DFT results

Mo2N [I41/amd], randomly placed N vacancies, 6.2 per 100 lattice sites, or 19% of the N sites by GGA-PBEsol (remark: the perfect host distorts too; even the perfect host changes shape in PBEsol, so it may not keep this structure) → typical distance from N to the nearest N 2.83 Å, typical distance from N to the nearest Mo 2.08 Å, typical distance from Mo to the nearest Mo 2.71 Å
W2N [#141], randomly distributed N vacancies, 36% of N sites, equivalent to 12.0 per 100 total lattice sites by GGA-PBEsol → typical distance from N to the nearest N 2.79 Å, typical distance from N to the nearest W 2.09 Å, typical distance from W to the nearest W 2.71 Å